First-principles data

Li2Te2O5 (space group P21/c); r2SCAN+rVV10; isochoric specific heat capacity (298 K) 0.492 J/g·K
Ag2GaAlSe4 (space group I-4), holes; r2SCAN + SOC; maximum PF/τ at 300 K with a Seebeck coefficient of at least 100 μV/K in magnitude 14 ×10¹⁰ W/(m K² s)
ScRuSbO6 (space group P4_2nm, no. 102), at T = 600 K; r2SCAN; cubic force at classical thermal amplitudes (% of harmonic) 19; 100 × τ_4ph⁻¹/τ_total⁻¹ for heat-carrying modes 6; coherence contribution to lattice thermal conductivity in percent 7
Pb3P4O13 (space group P-1, no. 2), at T = 300 K; r2SCAN; cubic force at classical thermal amplitudes (% of harmonic) 13; 100 × τ_4ph⁻¹/τ_total⁻¹ for heat-carrying modes 20; coherence contribution to lattice thermal conductivity in percent 47
Ca2ZnBiSb (space group Cmc2_1, no. 36); r2SCAN+rVV10; phonon free energy at 50 K 22 meV/atom; phonon free energy at 100 K 16 meV/atom; phonon free energy at 200 K -10 meV/atom; phonon free energy at 298 K -48 meV/atom; phonon free energy at 600 K -207 meV/atom; phonon free energy at 1000 K -478 meV/atom
neodymium aluminate (space group R-3c, no. 167), at T = 600 K; r2SCAN; phonon thermal conductivity (κph) 4.4 W/m·K; isotopically pure lattice thermal conductivity 4.4 W/m·K; lattice contribution to the thermal conductivity with 100 nm grains 4.0 W/m·K; phonon thermal diffusivity 1.2 mm²/s; constant-volume heat capacity 3.58 MJ/(m³ K); heat-capacity-weighted anharmonic linewidth (% of frequency) 5.1
BaAu2SiSe3S (space group P1, no. 1); r2SCAN+rVV10 (remark: without LO-TO splitting); top zone-centre optical mode 483 cm⁻¹
lanthanum titanium oxynitride (space group I2_12_12_1, no. 24), CB electrons; HSE06 + SOC; maximum power factor divided by relaxation time at 300 K 14 ×10¹⁰ W/(m K² s); maximum power factor divided by relaxation time at 600 K 46 ×10¹⁰ W/(m K² s); maximum power factor divided by relaxation time at 900 K 81 ×10¹⁰ W/(m K² s)